Calculated properties

Task: estimate the PBEsol result for K5RbTe2F2 (space group No. 139).
Answer: cell volume per atom 29.2 Å3/atom